Simulation summary

EAM (force field) predicts that tetragonal Fe9Pt2Ni [P4/mmm, tetragonal] (remark: doubtful: it relaxed to a cell whose proportions differ from the given one's by over 8%) has a minimum optical phonon frequency ω_min at the Γ point (imaginary modes negative) of 100.9 cm-1. r2SCAN+D3(BJ) gives In2B2N3P [P3m1] a ρ_calc of 5.115 g cm⁻³, an average nearest-neighbour interatomic distance of 1.996 angstrom, a unit cell dimension a of 2.703 angstrom, a c-axis lattice parameter of 16.64 angstrom and a first-shell ⟨d⟩ at the In site of 2.690 angstrom. PBEsol predicts that monoclinic Ba3Al2HfO8 [Cm, monoclinic] has a computed lowest direct bandgap of 3.070 eV. PBEsol predicts that orthorhombic ordered Ta0.375Nb0.625 [Pmmm, orthorhombic] (on the lattice of Ta3Mo5) has a DOS near EF (about ±0.2 eV) of 1.282 states/eV per atom. revPBE gives cubic ReO3 [Pm-3m] (remark: doubtful) a DOS near EF (about ±0.2 eV) of 0.223 states/eV per atom. LDA gives rhombohedral Zn2BiBr [R-3m, rhombohedral] (at 2 GPa) a DOS near EF (about ±0.2 eV) of 0.324 states/eV per atom and a mean Fermi velocity ⟨vF⟩ of 8.306 10⁵ m/s. PBE predicts that orthorhombic Al3As2Sb [Imm2, orthorhombic] has a me* of 0.33 m₀. SCAN gives Mo2CoNiSi8 [P2/m] a DOS near EF (about ±0.4 eV) of 0.292 states/eV per atom.